Calculated properties

| Formula | Case | Theory | e²Qq/h of ¹¹⁵In [MHz] | Local spin population from Voronoi analysis [electrons] |
|---|---|---|---|---|
| cubic In<sub>2</sub>O<sub>3</sub> | Si–Mo complex (Si<sub>In</sub>–Mo<sub>In</sub>), charge +2, spin 1, on the In site with 6 O at a mean 2.19 Å and the In site with 6 O at a mean 2.19 Å, about C1 symmetry, nucleus: In with 6 O at 2.16 to 2.33 Å, 3.41 Å from the atom with the most spin | r2SCAN on HSE06 geometries | 169 | 0.010 |